According to PW6B95-D3(BJ)//ωB97X-D3(BJ), the product complex of the gas-phase reaction Al(CH3CH(CH3)O)(CH3)2 + SiH(NH2)3 → AlH(CH3CH(CH3)O)(CH3) + Si(CH3)(NH2)3 (singlet; second reactant: a molecular model of a hydride on nitride; surface modeled: silicon nitride) (remark: not checked against measurements) has a 298 K enthalpy referenced to the isolated reactants of -121.4 kJ mol⁻¹.
At the r2SCAN+rVV10 level, Hf$_{0.5}$Zr$_{0.5}$O$_2$, tetragonal, S.G. P42/nmc, cation sites 12.5% La and 12.5% Ta (fully relaxed, single Hf$_{12}$Zr$_{12}$La$_4$Ta$_4$O$_{64}$ SQS) (remark: the tetragonal cell is distorted, and is tetragonal only on average; the atoms moved further after the cell was relaxed, which leaves some stress) shows a V/N$_{cation}$ of 34.72 Å3.
At the r2SCAN+rVV10 level, the reaction PH3(g) + H* → PH2* + H2(g) (exchange with a surface group; the two bonds swap partners) at a surface Si atom on Si(001)-(2×1):H at an in-plane strain of +3.0% (2.51 nm² surface cell) (remark: not checked against measurements) shows a ΔE‡ (from the adsorbed state) of 2.15 eV, a relative energy of the transition state (zero = separated reactants) of 1.91 eV, a reverse activation barrier measured from the adsorbed final state of 2.20 eV and an overall energy barrier including desorption (largest rise from any state to a later one) of 2.15 eV.
According to rev-vdW-DF2, W(C$_5$H$_5$)(CO)$_3$H(cr) (crystal of discrete molecules packed in P21/c, 4 f.u. in the primitive cell) (remark: this method missed its lab check on differences between like compounds; probably too high, as the crystal has no thermal expansion or disorder) has a ΔS$_{subl}$ (T = 298 K, P = 1 bar) of 200 J/(mol K).
At the HSE06 on r2SCAN geometries level, a Ga atom (bonded to 5 O; to 4 O without the defect; 2.35 Å from the defect) at interstitial H (charge +1; as a hydroxyl; nearest metals Ga at 2.4 Å, Zn at 2.6 Å, In at 2.6 Å, Ga at 2.7 Å and Zn at 2.9 Å) in amorphous In-Ga-Zn-O (In:Ga:Zn = 1:3:2) (remark: such values missed their lab check; a learned potential made the glass) shows a gallium-71 quadrupolar coupling C_Q of -12.9 MHz.
At the ωB97M-V//ωB97X-D3(BJ) level, gaseous Ni(O)H⁺ (rearranged, cation of: hydridooxonickel) shows a multiplicity of the electronic ground state of 3.
At the HSE06//r2SCAN+rVV10 level, the removal of one surface atom as GaBr3(g) on initially adsorbate-free β-Ga$_2$O$_3$(010) surface in a rearranged configuration, at an adsorbed HBr loading of 10.2/nm² (1.37 nm² surface cell) (remark: not checked against measurements; a rebuilt layer, which a real surface needn't reach; an upper bound) shows a lowest removal energy found among the sites, with any ligands supplied by the surface of 0.16 eV.
According to r2SCAN+rVV10, polar orthorhombic (Pca21) ZrO$_2$ with Sb on 6.25% of the cation sites and compensating vacancies on 1.56% of the O sites (zero stress, one Zr$_{30}$Sb$_2$O$_{63}$ SQS supercell, coherent switching, oxygen moving across the cation planes, Pbcm pathway) has a V‡ per cation site of 33.43 Å3 and a computed VBM–CBM gap (at the transition state) of 2.57 eV.